First-principles data

A surface Si atom (bonded to 3 Si, and to Cl of the adsorbate; 0.3 Å below the adsorbate-free surface's top heavy atom; one of 2 alike) beside reacted NbCl5 (split into Cl2Nb (on Si) and 3 × Cl (on Si)) on bare Si(100), with buckled dimers (p(2×2)) (coverage 0.85 per nm²) was studied in r2SCAN+rVV10 (remark: other products may be lower), where its shortest Si–Si bond equals 2.35 Å, its longest Si-Si bond distance equals 2.43 Å and its bond length between surface Si and adsorbate Cl equals 2.07 Å.
A surface Si atom (bonded to 2 Si and 4 Ti, and to O and Mo of the adsorbate; 0.2 Å below the adsorbate-free surface's top heavy atom) beside reacted MoO2Cl2 (split into ClMoO2 (on Si and Ti) and Cl (on Ti)) on clean (001) face of TiSi2 in the C54 structure (coverage 0.64 per nm²) was studied in r2SCAN+rVV10 (remark: the thin slab distorts; the surface is metastable, as it has a lower form; other products may be lower), where its shortest Si–Si bond equals 2.42 Å, its longest Si-Si bond distance equals 2.56 Å, its d_min(Si–Ti) equals 2.52 Å, its longest Si-Ti bond distance equals 3.08 Å, its bond length between surface Si and adsorbate O equals 1.85 Å and its bond length between surface Si and adsorbate Mo equals 2.34 Å.
Within r2SCAN+rVV10, a surface Si atom (bonded to 3 Si and Ge, and to Al of the adsorbate; 1.8 Å below the adsorbate-free surface's top heavy atom) beside reacted AlMe3 (split into C2H6Al (on Ge and Si) and CH3 (on Si)) on uncovered (100) face of Si0.5Ge0.5, reconstructed into asymmetric dimers with primitive (2×2) periodicity (coverage 0.82 per nm²) (remark: one random arrangement of the alloy; other products may be lower) is found to have a shortest Si–Si bond of 2.35 Å, a longest Si-Si bond distance of 2.42 Å, a Si–Ge bond length of 2.57 Å and a bond length between surface Si and adsorbate Al of 2.55 Å.